DFT results

Compound  Theory  Remark  Result
the gas-phase reaction Sc(MeCp)3 → Sc(cyclo[C(CH2)CHCHCHCH])(MeCp) + cyclo[C(CH3)CHCH2CHCH]  PBE0-D3(BJ)  the same calculation in ωB97M-V missed its lab check on main-group barriers; the saddle lies below the separated products; a bond opens before this saddle, over an unknown barrier  ΔH‡(298 K), single step 161.3 kJ mol⁻¹; activation entropy at 298 K and 1 bar (one step) -23 J/(mol K)
gas-phase reaction SiH3Br → SiH2 + HBr  ωB97M(2)//ωB97M-V  the same calculation in ωB97M-V missed its lab check on main-group barriers; the saddle lies below the separated products  ΔH‡(298 K), single step 296.3 kJ mol⁻¹
gas-phase reaction Al(CH3CH(CH2)CH3)Br2 → Al(CH3)Br2 + CH3CHCH2  ωB97M-V//PBE0-D3(BJ) in PySCF  this method missed its lab check on main-group barriers  ΔH‡(298 K), single step 147.9 kJ mol⁻¹
the gas-phase reaction In(iBu)3 → InH(iBu)2 + Me2C=CH2  ωB97M-V//PBE0-D3(BJ)  not checked against measurements  one-step activation enthalpy at 298 K 125.8 kJ mol⁻¹; single-step barrier height in Gibbs free energy at 298 K and 1 bar 132 kJ mol⁻¹; single-step barrier height in Gibbs free energy at 500 K and 1 bar 134 kJ mol⁻¹; single-step barrier height in Gibbs free energy at 700 K and 1 bar 136 kJ mol⁻¹
gas-phase oxidative addition WCp2 + NH3 → WH(NH2)Cp2  ωB97M-V//ωB97X-D3(BJ)  this method missed its lab check on activation energies; strong spin-orbit coupling is left out  activation enthalpy at 298 K relative to the separated reactants on the triplet surface 147.8 kJ mol⁻¹
gas-phase reaction Al(C2H5)2(EtCp) → Al(cyclo[C(CH2CH2)CHCHCHCH])(C2H5) + C2H6  r2SCAN+rVV10//PBE0-D3(BJ)  the same calculation in ωB97M-V missed its lab check on main-group barriers  ΔH‡(298 K), single step 183.4 kJ mol⁻¹
gas-phase reaction Ge2H6 + H2O → GeH2(GeH3)(OH) + H2  r2SCAN-D4//PBE0-D3(BJ)  not checked against measurements; the barrier from the reactants' complex may be much higher  HTS − ΣH(separated reactants) at 298 K, one step 180.6 kJ mol⁻¹
gas-phase ligand-exchange reaction SiHCl3 + AlH3 → SiH2Cl2 + AlH2Cl  ωB97M-V//ωB97X-D3(BJ)  not checked against measurements  ΔH‡ (298 K, singlet path, vs. separated reactants) 2.6 kJ mol⁻¹